crystal; space group; lab value; method; remark; formation enthalpy [eV atom⁻¹]
Au7Cu intermetallic; Fm-3m, cubic; -; MACE-MPA-0 (machine-learned potential); -; 0.01
TaVW2 intermetallic; Imm2, orthorhombic; -; r2SCAN meta-GGA; -; -0.06
Au2CuZn intermetallic; P4/mmm, tetragonal; -; MACE-MPA-0 (machine-learned potential); doubtful: it relaxed to a cell whose proportions differ from the given one's by over 8%; -0.14
Sr2LaNbO6 (strontium lanthanum niobium oxide); C2/m, monoclinic; -; MACE-MPA-0+D3(BJ) (machine-learned potential); -; -3.22
P2SSe2; C2/m; -; r2SCAN+D3(BJ); -; -0.03
ZrNbRu2 intermetallic; P4/mmm, tetragonal; -; SCAN+rVV10; -; -0.52
Sb2Te3 (antimony tritelluride); Fdd2, orthorhombic; Sb2Te3 (rhombohedral, R-3m): formation enthalpy = -56.5 kJ/mol (298 K); SevenNet-0 (machine-learned potential); -; -0.09
Co4GaAl2Sn intermetallic; Pmmm, orthorhombic; -; DFT-LDA; doubtful: it includes the strain energy of another functional's geometry; -0.28